Compound; System; Method; Remark; Result
(0001)-oriented α-quartz (SiO2) with 9.7 × 10¹⁴ geminal surface hydroxyls per cm²; etch step (*O)2SiF2 + Cl2(g) → (*O)SiClF2 + *OCl (Cl2 breaking the Si-O back bond), in-plane cell area of 1.44 nm²; r2SCAN+rVV10; -; "highest occupied orbital energy of the initial slab on the absolute vacuum scale -8.17 eV; LUMO level of the slab before the etch step (E_vac = 0) -1.95 eV; change in outward dipole moment per cell from the initial surface to the transition state 0.01 e Å"
clean p(2×2)-reconstructed Si(100) surface with asymmetric (buckled) dimers after uptake of 8.5 F atoms/nm²; cell area 1.18 nm²; HSE06//r2SCAN+rVV10; "a rebuilt layer, which a real surface needn't reach; r2SCAN+rVV10 missed its lab check on level shifts"; "valence band maximum of the slab relative to vacuum -7.08 eV; E_LUMO − E_vac of the slab -5.40 eV"